{"formula": "alpha-quartz GeO2", "sg": "P3121", "case": "Al on Ge's site next to Si on Ge's site, charge -1, C1 symmetry, atom: the defect's Si, with 4 O as neighbours", "xc": "DFT-r2SCAN", "single-atom spring constant k_max along the stiffest direction with all other atoms clamped [eV/Å²]": 54.0, "intermediate principal value of the onsite force-constant tensor Φ_ii (all other atoms clamped) [eV/Å²]": 43.7, "lowest eigenvalue of the single-atom Hessian (all other atoms frozen) [eV/Å²]": 39.6}
{"formula": "4H-silicon carbide", "case": "B(Si)–S(C) pair, 4H polytype, charge 0, C3v symmetry, atom: the defect's B, with 3 C and 1 S as neighbours", "xc": "DFT-r2SCAN", "single-atom spring constant k_max along the stiffest direction with all other atoms clamped [eV/Å²]": 18.8, "intermediate principal value of the onsite force-constant tensor Φ_ii (all other atoms clamped) [eV/Å²]": 18.5, "lowest eigenvalue of the single-atom Hessian (all other atoms frozen) [eV/Å²]": 12.3}
{"formula": "AlN (aluminum nitride)", "case": "B(Al)–Y(Al) pair, charge +1, Cs symmetry, atom: the defect's B, with 3 N as neighbours", "xc": "DFT-r2SCAN", "single-atom spring constant k_max along the stiffest direction with all other atoms clamped [eV/Å²]": 34.3, "intermediate principal value of the onsite force-constant tensor Φ_ii (all other atoms clamped) [eV/Å²]": 27.0, "lowest eigenvalue of the single-atom Hessian (all other atoms frozen) [eV/Å²]": 17.3}